DFT results

| Crystal | Case | Method | Remark | Most negative segregation energy among the sites, from the most stable site in bulk Rh (negative = attractive) [eV] |
|---|---|---|---|---|
| Ru solute at the fcc Rh Σ3 (111)[1-10] STGB (coherent twin) | solute coverage 1.33 atoms/nm² | r2SCAN | this method missed its lab check; the solute's site lies off the boundary plane | -0.03 |